Q: What does a tunnelling model on r²SCAN (VASP, unrelaxed) give for Sb_Si at the a-Ti0.50(Si,Ge)0.50/Si0.5Ge0.5 contact (sample 11, plane 1, site 2, neighbours: 2 Ge, 2 Si)?
A: The decimal logarithm of the specific contact resistivity in ohm cm² is -9.35.